{"compound": "Ag2Al", "space_group": "Cmcm", "method": "DFT-r2SCAN", "crystallographic density D_x [g/cm³]": 8.172, "average distance from each atom to its closest neighbor [angstrom]": 2.781, "cell parameter a [angstrom]": 8.704, "lattice constant b [angstrom]": 4.925, "c [angstrom]": 4.603, "mean distance d_avg of the 12 nearest atoms from the Al site [angstrom]": 2.845, "lab value": "Ag2Al (Mg type (hP2), P63/mmc): density 8.12 g/cm³"}
{"compound": "LiRuP₂O₆", "space_group": "#146", "method": "DFT-HSE06", "remark": "doubtful: it relaxed to a cell whose proportions differ from the given one's by over 8%", "E_f [eV/atom]": -1.5}
{"compound": "ScZrRhCu", "space_group": "#216", "system": "at a pressure of 12 GPa", "method": "DFT-HSE06", "density of states N(E) averaged over approximately E_F ± 0.2 eV [states/eV per atom]": 0.561, "mean carrier speed at the Fermi energy [10⁵ m/s]": 4.793}
{"compound": "InGa₂Te₂Se", "space_group": "#8", "system": "+1.5% biaxial strain parallel to (001)", "method": "HISS+SOC", "theoretical lowest direct bandgap [eV]": 1.912}
{"compound": "Na₂BaO₂", "space_group": "#164", "method": "DFT-PBEsol", "Hill shear modulus [GPa]": 35.73, "E_Hill [GPa]": 89.72, "elastic stiffness constant C11 [GPa]": 106.8, "elastic stiffness constant C12 [GPa]": 36.56, "elastic stiffness constant C13 [GPa]": 42.05}
{"compound": "Sn5S2Se2Te", "space_group": "R3m", "system": "+2.4% biaxial strain in the (10-10) plane", "method": "r2SCAN+rVV10", "remark": "doubtful: the gap is so narrow that the bands may be crossed or inverted", "theoretical E_g [eV]": 0.1}
{"compound": "BeAu₂SiSe₄", "space_group": "#121", "method": "DFT-r2SCAN", "volume [Å³/atom]": 22}
{"compound": "CaTiN₂", "space_group": "#129", "system": "using the CaHfN₂ cell parameters", "method": "DFT-r2SCAN", "remark": "without LO-TO splitting", "highest phonon wavenumber at q = 0 (without LO–TO splitting) [1/cm]": 731}
{"compound": "Ga₇P₃As₂Sb₂", "space_group": "#160", "system": "under +3.6% shear between [112̄0] and [0001]", "method": "PET-OMat-S (machine-learned potential)", "wavenumber of the lowest-lying optical phonon at the Brillouin zone centre (negative if imaginary) [1/cm]": 30.40}
{"compound": "Cu₂Al", "space_group": "#129", "method": "DFT-PBEsol", "bulk resistivity × MFP, c direction [10⁻¹⁶ Ω m²]": 8.240}
{"compound": "In2AlGaNSb3", "space_group": "Pmm2", "method": "r2SCAN+SOC", "volume [Å³/atom]": 26}
{"compound": "Rb5NaO2Te", "space_group": "P4/mmm", "method": "DFT-PBEsol", "incompressibility [GPa]": 19}
{"compound": "Ca3Se2Te", "space_group": "P-3m1", "method": "DFT-r2SCAN", "incompressibility [GPa]": 47}
{"compound": "Cd4S3Te", "space_group": "P-4m2", "method": "PET-OMat-S (machine-learned potential)", "wavenumber of the lowest-lying optical phonon at the Brillouin zone centre (negative if imaginary) [1/cm]": 31.97, "mean κ_lat (T = 300 K) [W/m-K]": 4.452, "κ_L perpendicular to c at 300 K [W/m-K]": 4.942, "c-axis component of the lattice thermal conductivity tensor at 300 K [W/m-K]": 3.471, "isotropic average of the lattice thermal conductivity tensor at 300 K in the absence of isotopic disorder [W/m-K]": 4.554}
{"compound": "ZrAgCu", "space_group": "P-6m2", "method": "DFT (LDA)", "volume [Å³/atom]": 16}
{"compound": "La2Y2GePTe2", "space_group": "P2/m", "method": "PET-OMat-S (machine-learned potential)", "E_f [eV/atom]": -1.4}